Formula; System; Functional; Remark; Result
Al substituting for Ga together with added F near the amorphous SiO2/amorphous InGaZnO4 interface (structural model 2); 6.4 Å into the a-InGaZnO4 from interface 1; TASK; "one site in one model; a metastable level in HSE06; the glass itself may hold the carrier; includes a wider rearrangement of the stack; its depth differs with its charge; the same calculation in HSE06 missed its lab check"; +2/+1 CTL referenced to the VBM of amorphous InGaZnO4 0.37 eV
an O vacancy with added N near the interface of amorphous Al2O3 on amorphous InGaZnO4; 2.0 Å into the amorphous Al2O3 from interface 1; TASK; "one site in one model; includes a wider rearrangement of the stack; the same calculation in HSE06 missed its lab check"; +3/+2 CTL referenced to the VBM of amorphous InGaZnO4 1.01 eV
O vacancy in the vicinity of the a-InGaZnO4/a-HfO2 interface; 6.3 Å into the a-InGaZnO4 from interface 1; r2SCAN meta-GGA; "one site in one model; one charge is only metastable; the glass itself may hold the carrier; a nearby site is lower; a lower state of another sort isn't counted; includes a wider rearrangement of the stack; a lower structure may be missing; the same calculation in HSE06 missed its lab check"; +2/0 CTL referenced to the VBM of amorphous InGaZnO4 1.52 eV